Ru<sub>2</sub>CaPbO<sub>6</sub> [I-42m, tetragonal], -2% uniaxial strain along [100]
functional: MACE-MPA-0 (machine-learned potential)
E<sub>strained</sub> − E<sub>unstrained</sub>: 1.543 meV per atom
tension-positive uniaxial stress: -1.997 GPa

Al<sub>2</sub>In<sub>2</sub>BAs<sub>5</sub> [Cm, monoclinic], -3% biaxial strain in the (001) plane, other dimensions held
functional: PBEsol
E<sub>strained</sub> − E<sub>unstrained</sub>: 22.16 meV per atom
avg. in-plane stress (+ = tension): -5.522 GPa

C54 TiGe<sub>2</sub>, +0.75% uniaxial strain along [010]
functional: MACE-MPA-0 (machine-learned potential)
E<sub>strained</sub> − E<sub>unstrained</sub>: 0.686 meV per atom
tension-positive uniaxial stress: 1.815 GPa

GaIn<sub>3</sub>Sc<sub>2</sub>N<sub>6</sub> [P4mm, tetragonal], -1.2% uniaxial strain along [001]
functional: PBE
E<sub>strained</sub> − E<sub>unstrained</sub>: 1.142 meV per atom
tension-positive uniaxial stress: -2.436 GPa

MoWO6 [P4mm], +0.75% biaxial strain in the (001) plane
functional: r²SCAN
remark: doubtful
E<sub>strained</sub> − E<sub>unstrained</sub>: 2.052 meV per atom

Ru<sub>9</sub>Nb<sub>2</sub>Ta [P-3m1, trigonal], -2.4% biaxial strain in the (10-10) plane
functional: PET-OMat-S (machine-learned potential)
E<sub>strained</sub> − E<sub>unstrained</sub>: 25.99 meV per atom
avg. in-plane stress (+ = tension): -12.23 GPa

Cu<sub>3</sub>Ge [P-6m2, hexagonal], +0.75% biaxial strain in the (0001) plane
functional: PBEsol
remark: doubtful
E<sub>strained</sub> − E<sub>unstrained</sub>: 0.972 meV per atom

Ni<sub>20</sub>B<sub>6</sub>Sn<sub>3</sub> [Fm-3m, cubic], +3% uniaxial strain along [111]
functional: PBEsol
remark: doubtful
E<sub>strained</sub> − E<sub>unstrained</sub>: 6.181 meV per atom
tension-positive uniaxial stress: 6.389 GPa

CaF2-type CoSi<sub>2</sub>, +4.5% shear strain between [110] and [001]
functional: PET-MAD-S 1.6 (machine-learned potential)
E<sub>strained</sub> − E<sub>unstrained</sub>: 6.685 meV per atom
τ: 3.920 GPa

TaAlO<sub>4</sub> [Cmc2<sub>1</sub>, orthorhombic], +0.75% biaxial strain in the (001) plane
functional: MACE-MPA-0 (machine-learned potential)
E<sub>strained</sub> − E<sub>unstrained</sub>: 1.224 meV per atom
avg. in-plane stress (+ = tension): 2.137 GPa

zinc-blende InSb [F-43m], +2.4% uniaxial strain along [111]
functional: r²SCAN
E<sub>strained</sub> − E<sub>unstrained</sub>: 4.295 meV per atom
tension-positive uniaxial stress: 1.661 GPa

MoW<sub>2</sub>O<sub>9</sub> [Cmmm, orthorhombic], +2% uniaxial strain along [010]
functional: PET-MAD-S 1.6 (machine-learned potential)
E<sub>strained</sub> − E<sub>unstrained</sub>: 6.075 meV per atom
tension-positive uniaxial stress: 6.454 GPa

ZrSSe [P3m1, trigonal], +2.4% uniaxial strain along [11-20], other dimensions held
functional: PBE+D3(BJ)
E<sub>strained</sub> − E<sub>unstrained</sub>: 4.796 meV per atom
tension-positive uniaxial stress: 2.783 GPa

MnSn2 [I4/mcm], -0.75% biaxial strain in the (100) plane
functional: PBEsol
remark: doubtful
E<sub>strained</sub> − E<sub>unstrained</sub>: 1.542 meV per atom

2H-ScCuO<sub>2</sub>, -1% biaxial strain in the (0001) plane
functional: rigid-ion Morse (force field)
E<sub>strained</sub> − E<sub>unstrained</sub>: 2.196 meV per atom
avg. in-plane stress (+ = tension): -2.816 GPa

tetragonal BaTiO3 [P4mm], -0.75% biaxial strain in the (100) plane
functional: PBEsol
E<sub>strained</sub> − E<sub>unstrained</sub>: 1.134 meV per atom
avg. in-plane stress (+ = tension): -1.947 GPa

zincblende AlN, +2.25% biaxial strain in the (111) plane
functional: PBE
E<sub>strained</sub> − E<sub>unstrained</sub>: 15.45 meV per atom
avg. in-plane stress (+ = tension): 9.907 GPa

skutterudite IrSb<sub>3</sub>, -2.4% uniaxial strain along [111]
functional: r²SCAN
E<sub>strained</sub> − E<sub>unstrained</sub>: 7.041 meV per atom
tension-positive uniaxial stress: -3.674 GPa

AlBN<sub>2</sub> [Cm, monoclinic], -1.6% biaxial strain in the (100) plane
functional: PET-MAD-S 1.6 (machine-learned potential)
E<sub>strained</sub> − E<sub>unstrained</sub>: 9.164 meV per atom
avg. in-plane stress (+ = tension): -10.33 GPa

Mg<sub>2</sub>SiO<sub>4</sub> [P-3m1, trigonal], +1.5% biaxial strain in the (10-10) plane
functional: rigid-ion Morse (force field)
E<sub>strained</sub> − E<sub>unstrained</sub>: 3.425 meV per atom
avg. in-plane stress (+ = tension): 3.357 GPa

ordered Al<sub>0.5</sub>Ga<sub>0.5</sub>F<sub>3</sub> [R-3, rhombohedral], +0.75% biaxial strain in the (0001) plane
functional: MACE-MPA-0 (machine-learned potential)
E<sub>strained</sub> − E<sub>unstrained</sub>: 0.182 meV per atom
avg. in-plane stress (+ = tension): 0.318 GPa

cubic perovskite NbSrO<sub>3</sub>, -1.2% biaxial strain in the (001) plane
functional: SCAN
remark: doubtful: it includes the strain energy of another functional's geometry
E<sub>strained</sub> − E<sub>unstrained</sub>: -0.860 meV per atom

cubic AlLaO<sub>3</sub>, -4.5% uniaxial strain along [111]
functional: PBEsol
E<sub>strained</sub> − E<sub>unstrained</sub>: 28.34 meV per atom
tension-positive uniaxial stress: -18.91 GPa

NaSbTe2 [R-3m], +3.6% uniaxial strain along [0001]
functional: CHGNet 0.3.0 (machine-learned potential)
E<sub>strained</sub> − E<sub>unstrained</sub>: 0.848 meV per atom
tension-positive uniaxial stress: 0.263 GPa